DFT results

Calculations on monoclinic SSeSn in C2/m with SevenNet-l3i5+D3(BJ) (machine-learned potential) yield a ΔH_f of -0.4 eV per atom.

Calculations on trigonal Co₅Cu₂ in P3m1 with r²SCAN (remark: doubtful: it includes the strain energy of another functional's geometry) yield a ΔH_f of 0.1 eV per atom.

Calculations on tetragonal As₅Ga₈N₃ in I4/mmm with SCAN+rVV10 (remark: doubtful: it includes the strain energy of another functional's geometry) yield a ΔH_f of 0.4 eV per atom.

With PET-OMat-S (machine-learned potential), we obtain for orthorhombic Ag₄LiPdPt₁₀ in Cmmm a ΔH_f of -0.1 eV per atom.

Calculations on cubic Ba₄Bi₃LiO₁₂ in Im3̄m with GGA-PBEsol yield a ΔH_f of -1.9 eV per atom.

With r²SCAN-L, we obtain for cubic F₆OsRb₂ in Fm3̄m (remark: doubtful: it includes the strain energy of another functional's geometry) a ΔH_f of -2.4 eV per atom.

With HSE, we obtain for IrIn2 in Fm-3m (remark: doubtful: it includes the strain energy of another functional's geometry) a ΔH_f of -0.3 eV per atom.

With HSE, we obtain for orthorhombic FO₇SbTa₂ in Cmmm a ΔH_f of -2.5 eV per atom.

With HSE, we obtain for monoclinic Co₃Ni₂Ru₂ in Cm (remark: doubtful: it includes the strain energy of another functional's geometry) a ΔH_f of 0.1 eV per atom.

With GGA-PBEsol, we obtain for trigonal Bi₂La₃S in P3̄m1 a ΔH_f of -1.4 eV per atom.

Calculations on monoclinic Cu₂Ge₃O₈ in C2/m with HSE (remark: not the ground state) yield a ΔH_f of -1.3 eV per atom.

Calculations on monoclinic As₆Mo₃Nb in Cm with HSE (remark: doubtful: it includes the strain energy of another functional's geometry) yield a ΔH_f of -0.4 eV per atom.